formula & symmetry & case & functional & remark & result \\
\hline
Cs2PtCl2Br2 & Pmm2 & neutral Br vacancy, 28-atom cell & r2SCAN+D3(BJ)-ATM & - & calculated largest energy gap near the Fermi level 1.494 eV; calculated energy gap between occupied and unoccupied states 1.494 eV \\
(11-20)-oriented C$_{4}$Mo$_{2}$TaW surface & P3m1 & d$_{slab}$ = 5.8 Å & HSE06 & - & calculated band-gap energy 0.00 eV \\
(1 0 0)-oriented Ag$_{2}$Au$_{5}$Cu surface & I4/mmm & d$_{slab}$ = 6.0 Å & r2SCAN & - & surface formation energy 1.13 J m⁻² \\
(0 1 0)-oriented Hf$_{2}$NiP surface & P2$_{1}$/m & d$_{slab}$ = 7.1 Å & r2SCAN & - & D(E) averaged from about 0.2 eV below to about 0.2 eV above E$_{F}$ 0.765 states/eV per atom \\
Y3Bi2S & P-3m1 & (11-20) surface, 8.4 Å film & PBEsol & doubtful & E$_{vac}$ − E$_{F}$ 3.71 eV \\
CdHgZn3Te5 & P1 & neutral Te interstitial, 30-atom cell, from the pure elements & HSE06 & doubtful: it includes the strain energy of another functional's geometry & defect formation enthalpy ΔH$_{f}$ 2.14 eV \\
TiMnRh2 & P4/mmm & neutral Mn-on-Rh antisite, 32-atom cell, from the pure elements & MACE-MPA-0 (machine-learned potential) & - & defect formation enthalpy ΔH$_{f}$ 1.15 eV \\
Ca$_{2}$SnTe$_{3}$ & Immm & substitutional Bi on the Sn site, 20% Bi doping & HSE06 & - & calculated largest energy gap near the Fermi level 1.142 eV; calculated energy gap between occupied and unoccupied states 0.000 eV \\
LaOSn & P4/nmm & - & PBEsol & - & average volume per atom 22.7 Å³ per atom \\
BNi$_{2}$Pt & Cmcm & neutral O interstitial, simulation box of 24 atoms & HSE06 & - & D(E) averaged from about 0.4 eV below to about 0.4 eV above E$_{F}$ 0.334 states/eV per atom \\
Hf$_{2}$S$_{10}$TiV$_{2}$ & P-3m1 & neutral S-site vacancy (site 2 of 5), simulation box of 45 atoms & PBEsol+DMFT & - & largest long-lived d-shell local moment in the paramagnetic state 0.900 μ_B; max. d-shell μ$_{inst}$ 1.929 μ_B \\
(11-20)-oriented Ag$_{2}$GaSc$_{4}$Zn surface & R-3m & d$_{slab}$ = 9.5 Å & HISS & doubtful: it includes the strain energy of another functional's geometry & surface formation energy 1.38 J m⁻² \\
SrPdTe & P-6m2 & (11-20) surface, 9.2 Å film & HSE06 & doubtful: it includes the strain energy of another functional's geometry & surface formation energy 0.65 J m⁻² \\
(1 0 1)-oriented L10 IrV surface & - & d$_{slab}$ = 4.4 Å & PET-OMat-S (machine-learned potential) & - & surface formation energy 2.19 J m⁻² \\
Au$_{4}$FeZn$_{3}$ & P4/mmm & - & r2SCAN & - & average volume per atom 15.5 Å³ per atom \\
Ti2SiAs3 & P-4m2 & Ta substituting for Ti, 1 in 8 & rSCAN & - & D(E) averaged from about 0.4 eV below to about 0.4 eV above E$_{F}$ 0.311 states/eV per atom \\
ordered Cd$_{0.5}$Hg$_{0.25}$Zn$_{0.25}$Se & P-4m2 & - & r2SCAN & - & calculated largest energy gap near the Fermi level 0.622 eV; calculated energy gap between occupied and unoccupied states 0.622 eV \\
aluminum nitride & P4$_{2}$/mnm & - & HSE06 & - & lattice parameter a 5.281 Å; c-axis length 3.097 Å \\
Fe$_{6}$Ni$_{4}$PdPt & P4mm & substitutional Cu on the Ni site (site 3 of 4), 25% Cu doping & LDA & - & D(E) averaged from about 0.4 eV below to about 0.4 eV above E$_{F}$ 0.951 states/eV per atom; spin polarisation of the electronic states near the Fermi level -35.43 %; total spin moment per cell 17.89 μ_B; largest atomic spin magnetic moment 2.587 μ_B \\
Mo$_{3}$N$_{4}$Ru & P-6m2 & substitutional Mn on the Mo site (site 4 of 4), 5.56% Mn doping & PBEsol+DMFT & - & largest long-lived d-shell local moment in the paramagnetic state 3.452 μ_B; max. d-shell μ$_{inst}$ 3.700 μ_B \\
(1 0 0)-oriented GeO$_{6}$V$_{2}$ surface & C2/m & d$_{slab}$ = 13.8 Å & HSE06 & - & valence band maximum below the vacuum level 7.67 eV \\
GaIn$_{5}$P$_{5}$Sb & Pmm2 & neutral P-site vacancy (site 4 of 5), simulation box of 24 atoms & LDA & doubtful & total spin moment per cell 0.178 μ_B; largest atomic spin magnetic moment 0.036 μ_B \\
HfMoN & P4/nmm & (100) surface, 9.5 Å film & r2SCAN & - & D(E) averaged from about 0.2 eV below to about 0.2 eV above E$_{F}$ 0.555 states/eV per atom \\
L12-ordered Au$_{3}$Cu & - & substitutional Nb on the Cu site, 1/8 substitution & PBEsol & - & energy of substitution 0.59 eV \\